We ran ωB97M-V/SMD//B3LYP-D4 on TS2 of the aqueous Si(OH)F$_{2}$-OSiH$_{3}$ + H2O reaction assisted by H$_{3}$PO$_{4}$ (Si–O cleavage, cluster model of SiO$_{2}$) (3 further explicit waters, etchant at 1 mol/L, associative path; at this point: H transfer) and found that its Si-O Wiberg bond order (bond to the leaving group) is 0.69, its intrinsic atomic orbital charge on the central Si is 1.97 e and its intrinsic atomic orbital charge on the leaving O is -1.02 e.